Simulation summary

isolated Ti adatom on Ru(0001) by transition-state theory on RPBE with r2SCAN+rVV10's prefactor (remark: the same calculation in r2SCAN+rVV10 missed its lab check on barriers) -> per-path rate constant for hopping in the lowest-barrier direction at 25 °C 3.2e+06 s⁻¹, per-path rate constant for hopping in the lowest-barrier direction at 100 °C 5.3e+07 s⁻¹, per-path rate constant for hopping in the lowest-barrier direction at 250 °C 1.3e+09 s⁻¹, per-path rate constant for hopping in the lowest-barrier direction at 400 °C 7.5e+09 s⁻¹
monoclinic HfO$_2$, ruthenium interstitial, charge -1, spin 1/2, about C1 symmetry, nucleus: Hf with 7 O at 2.06 to 2.32 Å and 1 Ru at 2.68 Å, 2.68 Å from the atom with the most spin by HSE06 (remark: hardly checked against measurements for such a metal; this charge is never the stable one; the isotropic part lacks core polarization) -> A$_{iso}$(¹⁷⁷Hf) 9.92 MHz, dipolar ¹⁷⁷Hf hyperfine coupling constant T (A∥ = a$_{iso}$ + 2T) 1.58 MHz